Computed values

At the PET-OMAD-S (machine-learned potential) level, hexagonal CuGe3Sc2 (P-6m2) shows a volume of 16.9 Å³ per atom.

According to OFR2, trigonal Al3As2InP2 (P3m1) ([11-20] axis strained by -1.5%, remaining dimensions unchanged) has an electron effective mass of 0.37 electron masses.

According to PET-OMat-S (machine-learned potential), monoclinic Ca2Ge2P2PdRh3 (C2) has a volume of 17.3 Å³ per atom.

At the BEEF-vdW level, orthorhombic AgCoIn2Ni2 (Amm2) (at the lattice parameters of Ni2AuAgIn2) shows a magnetic moment of 0.36 μB per atom.

At the HISS level, C7H9NO2Se (P1) shows a calculated band gap of 5.53 eV.

According to DD-r2SCANH, cubic Ba2CrNbO6 (Fm-3m) (uniaxial strain ε = +1.6% along [111]) (remark: not the ground state) has a calculated band gap of 3.46 eV.

According to r2SCAN+SOC, tetragonal Co4Fe3Ga (P4/mmm) has a magnetic moment of 1.87 μB per atom.

According to r²SCAN, monoclinic IrMnZn4 (C2/m) (uniaxial strain ε = +1% along [100]) has a magnetic moment of 0.00 μB per atom.

At the r2SCAN+D3(BJ) level, HfZrTiS6 (Cm) shows a hole mass (harmonic mean over directions) of 0.712 m_e.

At the rVV10 level, C6H7N3O3 (P21/c) (-0.8% biaxial strain in the (001) plane) shows a calculated smallest direct gap of 2.963 eV.

According to PET-MAD-S 1.6 (machine-learned potential), orthorhombic BiZr5 (Cmmm) (remark: without LO-TO splitting) has a highest zone-center phonon of 176 cm⁻¹.

According to r²SCAN, rhombohedral CSi5Sn4 (R3m) (under 6 GPa) has a volume of 21.9 Å³ per atom.

At the rSCAN level, Cs2NiBrCl5 (I4mm) (-1.2% biaxial strain in the (001) plane) shows a calculated smallest direct gap of 0.823 eV.

At the BEEF-vdW level, monoclinic Fe2S4V (Cm) (remark: doubtful: it includes the strain energy of another functional's geometry) shows a formation energy of -0.61 eV per atom.

According to r2SCAN+SOC, Bi2AlSbTe6 (Pm) has a calculated band gap of 0.00 eV.

According to SevenNet-l3i5 (machine-learned potential), trigonal BaO8Sc4Sr (P-31m) has a formation energy of -3.21 eV per atom.